{"compound": "hexagonal Mg3BN3", "system": "Pd(B), 1 in 8", "method": "GGA-PBEsol", "net spin moment of the cell [μB]": 1, "largest spin moment on one atom [μB]": 0.410}
{"compound": "rhombohedral PtAg3", "space_group": "R-3m, #166", "method": "GGA-PBEsol", "theoretical band gap [eV]": 0.00}
{"compound": "LiScTl2F6", "space_group": "Fm-3m", "method": "HSE", "lattice constant a [Å]": 8.440}
{"compound": "tetragonal TiRhPdGa", "space_group": "I-4m2, #119", "system": "neutral Ti(Ga), 32-atom cell", "method": "optB88-vdW", "remark": "doubtful: the average over energy may be far from the value at the Fermi level itself, and can even change the other way", "density of states within about 0.4 eV of the Fermi level [states/eV per atom]": 0.585}
{"compound": "Y3CuAl5", "system": "slab model of the (10-10) surface, about 12 Å thick (on the ordered crystal's own axes)", "method": "r²SCAN", "work function [eV]": 3.41}
{"compound": "tetragonal MgPt5Ag2", "space_group": "I4/mmm, #139", "system": "(100) face, 7.9 Å film", "method": "HSE", "theoretical band gap [eV]": 0.00}
{"compound": "Ti2Rh", "space_group": "I4/mmm", "system": "Na substituting for Ti, 1 in 18", "method": "r²SCAN", "substitution energy [eV]": 3.43}
{"compound": "tetragonal Ag2ClI", "space_group": "I-42d, #122", "method": "GGA-PBEsol", "formation energy [eV/atom]": -0.37}
{"compound": "hexagonal Zr5Al4", "space_group": "P6_3/mcm, #193", "system": "Sn(Al) (13-fold site), 1 in 16", "method": "r²SCAN", "lattice constant a [Å]": 8.470, "lattice constant c [Å]": 5.806, "mean distance from the doped site to its 13 nearest neighbours [Å]": 3.189, "change in volume per atom [%]": 0.954}
{"compound": "trigonal MgCd5S4Te2", "space_group": "P3m1, #156", "system": "neutral V(Te) (next to 1 Cd and 3 Mg), 36-atom cell", "method": "HSE", "theoretical widest gap near the Fermi level [eV]": 0.506, "theoretical gap between filled and empty levels [eV]": 0.506}
{"compound": "monoclinic AuAgS4", "space_group": "P2/c, #13", "system": "P(S) (site 1 of 2), 1 in 16", "method": "GGA-PBEsol", "theoretical gap between filled and empty levels [eV]": 0.000}
{"compound": "cubic MgIrCoAl", "space_group": "F-43m, #216", "system": "Rh(Co), 1 in 8", "method": "r²SCAN+rVV10", "substitution energy [eV]": -1.46}
{"compound": "monoclinic Pt5P2", "space_group": "C2/c, #15", "system": "(001) face, 11.0 Å film", "method": "HSE", "theoretical band gap [eV]": 0.00}
{"compound": "La2SeSTe4", "system": "neutral Se vacancy in a sheet, 32-atom cell", "method": "EV93", "density of states within about 0.4 eV of the Fermi level [states/eV per atom]": 0.246}
{"compound": "orthorhombic La2YNi", "space_group": "Pnma, #62", "system": "(100) face, 10.4 Å film", "method": "LDA", "work function [eV]": 3.09}
{"compound": "InRhO3", "space_group": "Pnma", "system": "(100) surface, 8.1 Å film", "method": "HSE", "ionization potential [eV]": 6.04}
{"compound": "trigonal Zr8Al4CN3", "space_group": "P-3m1, #164", "system": "Pb(Al) (site 2 of 2), 1 in 12", "method": "rev-vdW-DF2", "density of states within about 0.4 eV of the Fermi level [states/eV per atom]": 0.382}
{"compound": "YRuIrSi2", "space_group": "I-4m2", "method": "MACE-MPA-0 (machine-learned potential)", "formation energy [eV/atom]": -1.03}
{"compound": "orthorhombic Ba2Au4Sn3Sb", "space_group": "C222, #21", "system": "Cs(Ba), 1 in 6", "method": "PET-MAD-S 1.6 (machine-learned potential)", "substitution energy [eV]": 2.05}
{"compound": "monoclinic Au3Ag2In", "space_group": "P2/m, #10", "method": "HSE", "density of states within about 0.4 eV of the Fermi level [states/eV per atom]": 0.250}
{"compound": "AuZnGe", "space_group": "F-43m", "system": "(110) surface, 8.6 Å film", "method": "r²SCAN", "surface energy [J/m2]": 0.83}
{"compound": "tetragonal Ru2Ni2Cu", "space_group": "I4/mmm, #139", "system": "(110) face, 5.5 Å film", "method": "HSE", "remark": "doubtful: it includes the strain energy of another functional's geometry", "surface energy [J/m2]": 2.50}
{"compound": "NaLiO2", "space_group": "P63/mmc", "method": "SevenNet-0 (machine-learned potential)", "formation energy [eV/atom]": -1.27}
{"compound": "MnWN2", "space_group": "P63/mmc", "system": "Mo substituting for W, 1 in 8", "method": "GGA-PBEsol", "density of states within about 0.4 eV of the Fermi level [states/eV per atom]": 0.432, "spin polarisation near the Fermi level [%]": -6.51, "net spin moment of the cell [μB]": 19.46, "largest spin moment on one atom [μB]": 2.236}
{"compound": "rhombohedral Sr2P", "space_group": "R-3m, #166", "system": "(11-20) face, 11.1 Å film", "method": "HSE", "work function [eV]": 2.53}
{"compound": "tetragonal Bi2O2Te", "space_group": "I4/mmm, #139", "system": "N(Te), 1 in 5", "method": "HSE", "remark": "doubtful: it includes the strain energy of another functional's geometry", "substitution energy [eV]": 6.28}
{"compound": "orthorhombic Sc3In2AlN6", "space_group": "Pmm2, #25", "system": "Zr(Sc) (site 2 of 3), 1 in 12", "method": "GGA-PBEsol", "theoretical widest gap near the Fermi level [eV]": 1.146, "theoretical gap between filled and empty levels [eV]": 0.000}
{"compound": "CaFeNiAs2", "system": "slab model of the (100) surface, about 8 Å thick, with Bi for the outermost As", "method": "GGA-PBEsol", "density of states within about 0.2 eV of the Fermi level [states/eV per atom]": 0.700, "spin polarisation near the Fermi level [%]": 1.00, "largest spin moment on one atom [μB]": 2.265}
{"compound": "orthorhombic Ag3GaAl2", "space_group": "Pmmn, #59", "system": "neutral V(Ag) (site 1 of 2), 24-atom cell, from the pure elements", "method": "HSE", "remark": "doubtful: it includes the strain energy of another functional's geometry", "formation energy [eV]": 0.66}
{"compound": "rhombohedral ZrS2", "space_group": "R-3m, #166", "system": "2D sheet, 4 layers", "method": "r²SCAN+D3(BJ)-ATM", "electron affinity [eV]": 5.45}
{"compound": "tetragonal Ba2S", "space_group": "P4/nmm, #129", "method": "HISS", "density of states within about 0.4 eV of the Fermi level [states/eV per atom]": 0.627}
{"compound": "Sr2PdGe2", "space_group": "C2/m", "system": "neutral Sr vacancy (11-fold site), 30-atom cell", "method": "HSE", "density of states within about 0.4 eV of the Fermi level [states/eV per atom]": 0.421}